Simulation summary

Rh growth on Rh(211) by thermal ALD with alternating pulses of Rh(acac)3 and N$_2$H$_4$, doses: 10 Pa for 2 s then 100 Pa for 10 s, with 5 s purges, acac: acetylacetonate / a mean-field microkinetic model on r2SCAN+rVV10//rev-vdW-DF2 (worse than guessing on published processes) (remark: this model missed its lab check; every site acts as a step edge in the model; the model has no sink for the precursor's carbon, so any that stays limits growth; the slab's lower magnetic state isn't used; no growth of Rh, with solid C favoured; that may be false, as this functional puts deposition too far uphill) / net Rh growth per cycle (200 °C): 0.035 atoms/nm²